DFT results

HSE06 gives the C–Si complex (C_O–Si_In) in bixbyite indium sesquioxide (remark: C_O–Si_In(+3) has rearranged away from the named sites) a total magnetisation (charge state +3) of 0 μ_B.
HSE06 gives the vacancy–H complex (V_C–H_i) in 3C-carborundum a total magnetisation (charge state +1) of 0 μ_B and a total magnetisation (charge state 0) of 1 μ_B.
HSE06 gives the In–O complex (In_Ga–O_N) in wurtzite gallium(III) nitride (space group P63mc, #186) a total magnetisation (charge state +1) of 0 μ_B.
HSE06 predicts that W on Hf's site in monoclinic HfO2 (space group P21/c) has a total magnetisation (charge state +2) of 0 μ_B, a total magnetisation (charge state +1) of 1 μ_B, a total magnetisation (charge state 0) of 2 μ_B and a total magnetisation (charge state -1) of 3 μ_B.
HSE06 predicts that the vacancy–vacancy complex (V_S–V_Zn) in sphalerite (zinc(II) sulfide) (remark: the host may rearrange around v_S–v_Zn(+2)) has a total magnetisation (charge state +2) of 0 μ_B.
HSE06 predicts that the C–H complex (C_As–H_i) in zincblende gallium(III) arsenide has a total magnetisation (charge state 0) of 0 μ_B.
HSE06 predicts that Ga vacancy in beta-Ga2O3 (space group C2/m) (remark: v_Ga(+1) can rearrange into a lower defect; the host may rearrange around v_Ga(+1); v_Ga can rearrange into a lower defect) has a total magnetisation (charge state +1) of 2 μ_B.
HSE06 gives Ta on the Hf site in monoclinic ordered Hf0.5Zr0.5O2 (space group Pc, #7) (ordered alloy) a total magnetisation (charge state +1) of 0 μ_B, a total magnetisation (charge state 0) of 1 μ_B and a total magnetisation (charge state -1) of 2 μ_B.
HSE06 gives the As–As complex (As_Si–As_Si) in quartz (silicon dioxide) (space group P3221, #154) a total magnetisation (charge state +2) of 0 μ_B.
HSE06 predicts that the La–Sr complex (La_Zr–Sr_Zr) in monoclinic zirconium oxide (space group P21/c, #14) (remark: the host may rearrange around La_Zr–Sr_Zr(0)) has a total magnetisation (charge state 0) of 1 μ_B.
HSE06 predicts that Ga on Al's site in alpha-Al2O3 (space group R-3c) has a total magnetisation (charge state +1) of 1 μ_B and a total magnetisation (charge state 0) of 0 μ_B.
HSE06 gives a vacancy of Ge next to a vacancy of Si in zinc-blende SiGe (space group F-43m) (an ordered alloy) (remark: v_Ge–v_Si can rearrange into a lower defect) a total magnetisation (charge state +1) of 1 μ_B and a total magnetisation (charge state -3) of 1 μ_B.
HSE06 predicts that the Mg–O complex (Mg_Si–O_i) in β-trisilicon tetranitride (remark: Mg_Si–O_i can rearrange into a lower defect) has a total magnetisation (charge state -1) of 1 μ_B and a total magnetisation (charge state -2) of 0 μ_B.
HSE06 predicts that the Mo–vacancy complex (Mo_W–V_W) in 2H-tungsten(IV) selenide (remark: another spin is within 0.1 eV) has a total magnetisation (charge state 0) of 4 μ_B, a total magnetisation (charge state -1) of 3 μ_B, a total magnetisation (charge state -2) of 2 μ_B and a total magnetisation (charge state -3) of 1 μ_B.
HSE06 gives the F–N complex (F_O–N_O) in bixbyite yttrium(III) oxide a total magnetisation (charge state +3) of 1 μ_B, a total magnetisation (charge state +1) of 1 μ_B, a total magnetisation (charge state 0) of 0 μ_B and a total magnetisation (charge state -2) of 0 μ_B.
HSE06 predicts that the Ga–Y complex (Ga_Al–Y_Al) in w-aluminium nitride has a total magnetisation (charge state +1) of 1 μ_B and a total magnetisation (charge state 0) of 0 μ_B.
HSE06 gives the P–Zn complex (P_Si–Zn_Si) in diamond cubic elemental silicon a total magnetisation (charge state 0) of 1 μ_B and a total magnetisation (charge state -1) of 0 μ_B.
HSE06 gives the vacancy–vacancy complex (V_Be–V_O) in wurtzite beryllia (space group P63mc, #186) a total magnetisation (charge state +1) of 1 μ_B, a total magnetisation (charge state 0) of 0 μ_B, a total magnetisation (charge state -1) of 1 μ_B and a total magnetisation (charge state -2) of 0 μ_B.
HSE06 predicts that the La–vacancy complex (La_Ca–V_F) in cubic calcium difluoride (space group Fm-3m, #225) (remark: La_Ca–v_F(+2) is lower with its parts further apart) has a total magnetisation (charge state +2) of 0 μ_B.
HSE06 predicts that Sb on the Ge site in tetragonal germanium oxide has a total magnetisation (charge state +1) of 0 μ_B.
HSE06 gives the C–vacancy complex (C_N–V_B) in hexagonal boron nitride (remark: C_N–v_B can rearrange into a lower defect) a total magnetisation (charge state -1) of 1 μ_B and a total magnetisation (charge state -2) of 0 μ_B.
HSE06 predicts that the Si–Ti complex (Si_Hf–Ti_Hf) in zircon-type hafnium orthosilicate (remark: Si_Hf–Ti_Hf(-4) may not be converged) has a total magnetisation (charge state -4) of 2 μ_B.
HSE06 predicts that N on the O site in cassiterite (stannic oxide) (remark: N_O(+4) may not be converged; the host may rearrange around N_O(+4)) has a total magnetisation (charge state +4) of 1 μ_B.